PBEsol+DMFT gives Ti2AuAg3 (P4mm, no. 99) (lattice fixed to that of Sc2AuAg3) a maximum PM-phase persistent d-shell moment of 0.695 Bohr magnetons, a maximum instantaneous local moment of a d shell of 1.806 Bohr magnetons and a quasi-particle mass in units of the bare band mass of 1.781. PBEsol+DMFT gives Pd3Cu (Pmmm, no. 47) a maximum PM-phase persistent d-shell moment of 0.096 Bohr magnetons, a maximum instantaneous local moment of a d shell of 0.674 Bohr magnetons and a quasi-particle mass in units of the bare band mass of 1.151.